First-principles data

At the PBEsol level, VPtAl2 (P4/mmm) shows a resistivity times mean free path, ρλ (mean over directions) of 11.57 10⁻¹⁶ Ω m², a resistivity times mean free path, ρλ (in the basal plane) of 11.81 10⁻¹⁶ Ω m², a resistivity times mean free path, ρλ (along c) of 11.12 10⁻¹⁶ Ω m², a Poisson's ratio (Hill average) of 0.298, a longitudinal speed of sound in a polycrystal of 5.710 km/s and a transverse speed of sound in a polycrystal of 3.060 km/s.

At the PBEsol level, YScZnAg (P4mm) shows a resistivity times mean free path, ρλ (mean over directions) of 15.61 10⁻¹⁶ Ω m², a resistivity times mean free path, ρλ (in the basal plane) of 12.71 10⁻¹⁶ Ω m², a resistivity times mean free path, ρλ (along c) of 28.77 10⁻¹⁶ Ω m², a Poisson's ratio (Hill average) of 0.316, a longitudinal speed of sound in a polycrystal of 4.411 km/s and a transverse speed of sound in a polycrystal of 2.288 km/s.

According to PBEsol, MgAuZn2 (I4/mmm) has a resistivity times mean free path, ρλ (mean over directions) of 13.14 10⁻¹⁶ Ω m², a resistivity times mean free path, ρλ (in the basal plane) of 11.83 10⁻¹⁶ Ω m², a resistivity times mean free path, ρλ (along c) of 16.90 10⁻¹⁶ Ω m², a Poisson's ratio (Hill average) of 0.337, a longitudinal speed of sound in a polycrystal of 3.897 km/s and a transverse speed of sound in a polycrystal of 1.935 km/s.

At the PBEsol level, ZrNb2Mo (P4/mmm) shows a resistivity times mean free path, ρλ (mean over directions) of 6.691 10⁻¹⁶ Ω m², a resistivity times mean free path, ρλ (in the basal plane) of 5.946 10⁻¹⁶ Ω m², a resistivity times mean free path, ρλ (along c) of 8.933 10⁻¹⁶ Ω m², a Poisson's ratio (Hill average) of 0.357, a longitudinal speed of sound in a polycrystal of 5.164 km/s and a transverse speed of sound in a polycrystal of 2.436 km/s.

According to r²SCAN, Ti3HfCu2 (P4/mmm) has a resistivity times mean free path, ρλ (mean over directions) of 13.19 10⁻¹⁶ Ω m², a resistivity times mean free path, ρλ (in the basal plane) of 10.77 10⁻¹⁶ Ω m² and a resistivity times mean free path, ρλ (along c) of 23.94 10⁻¹⁶ Ω m².

According to PBEsol, Sc2AsSe (R-3m) has a resistivity times mean free path, ρλ (mean over directions) of 14.31 10⁻¹⁶ Ω m², a resistivity times mean free path, ρλ (in the basal plane) of 13.46 10⁻¹⁶ Ω m², a resistivity times mean free path, ρλ (along c) of 16.39 10⁻¹⁶ Ω m², a Poisson's ratio (Hill average) of 0.238, a longitudinal speed of sound in a polycrystal of 5.691 km/s and a transverse speed of sound in a polycrystal of 3.337 km/s.

At the PBEsol level, HfIr2In (P4/mmm) shows a resistivity times mean free path, ρλ (mean over directions) of 15.38 10⁻¹⁶ Ω m², a resistivity times mean free path, ρλ (in the basal plane) of 44.48 10⁻¹⁶ Ω m², a resistivity times mean free path, ρλ (along c) of 6.664 10⁻¹⁶ Ω m², a Poisson's ratio (Hill average) of 0.321, a longitudinal speed of sound in a polycrystal of 4.487 km/s and a transverse speed of sound in a polycrystal of 2.304 km/s.

According to r²SCAN, Ba2PtSi (R3m) (remark: doubtful: two programs disagree under PBEsol) has a resistivity times mean free path, ρλ (mean over directions) of 34.76 10⁻¹⁶ Ω m² and a resistivity times mean free path, ρλ (in the basal plane) of 27.25 10⁻¹⁶ Ω m².